Crystal & System & Theory & Remark & Theoretical Eg (counting any defect levels) [eV] \\
\hline
monoclinic (P21/c) HfO2 with Si on 6.25% of the cation sites and Ti on 6.25% of the cation sites & stress-free, one quasi-random Hf28Si2Ti2O64 cell & HSE06 & not checked against measurements; the monoclinic phase is strongly distorted; a more distorted form of the stress-free monoclinic phase is lower & 4.7 \\
rock salt Zn0.67Mg0.33O with Ga on 4.17% of the cation sites and compensating vacancies on 2.08% of the cation sites & stress-free, one quasi-random Zn29Mg16Ga2O48 cell & PBEsol & the same calculation in HSE06 missed its lab check & 1.7 \\